We ran PBE0-D3(BJ)//ωB97X-D3(BJ) on the gas-phase dissociative electron attachment e⁻ + PMe2(SiMe3) → PMe2⁻ + SiMe3 (remark: not checked against measurements) and found that its thermochemical threshold energy at 0 K is 2.49 eV.
We ran CCSD(T)//ωB97X-D3(BJ) on the gas-phase ion-pair formation e⁻ + BMe2(CH2tBu) → BMe2⁺ + CH2tBu⁻ + e⁻ (remark: not checked against measurements) and found that its thermochemical threshold energy at 0 K is 10.17 eV.
When the gas-phase dissociative electron attachment e⁻ + TiCl3(hmds) → TiCl2(hmds) + Cl⁻ (hmds: bis(trimethylsilyl)amido) is calculated with r2SCAN-D4//ωB97X-D3(BJ) (remark: not checked against measurements), the thermochemical threshold energy at 0 K is 0.72 eV.
When the gas-phase ion-pair formation e⁻ + AsH2(NMe2) → AsH2⁻ + NMe2⁺ (rearranged) + e⁻ is calculated with PBE0-D3(BJ)//ωB97X-D3(BJ) (remark: not checked against measurements), the thermochemical threshold energy at 0 K is 6.90 eV.
We ran r2SCAN-D4//ωB97X-D3(BJ) on the Cr(CO)₅⁻ + NH₃ channel of dissociative attachment to Cr(CO)₅(NH₃) in the gas phase (remark: not checked against measurements) and found that its thermochemical threshold energy at 0 K is -1.13 eV.
When the gas-phase dissociative ionization e⁻ + SiI(OMe)3 → SiI(OMe)2 + OCH3⁺ (rearranged) + 2 e⁻ is calculated with CCSD(T)//ωB97X-D3(BJ) (remark: not checked against measurements), the thermochemical threshold energy at 0 K is 12.34 eV.
We ran r2SCAN-D4//ωB97X-D3(BJ) on the gas-phase ion-pair formation e⁻ + MgPh2 → MgPh⁺ + Ph⁻ + e⁻ (remark: not checked against measurements) and found that its thermochemical threshold energy at 0 K is 8.57 eV.
When the gas-phase dissociative electron attachment e⁻ + ScCp2(SH) → ScCp(SH) + Cp⁻ is calculated with B2GP-PLYP-D3(BJ)//ωB97X-D3(BJ) (remark: not checked against measurements), the thermochemical threshold energy at 0 K is 2.82 eV.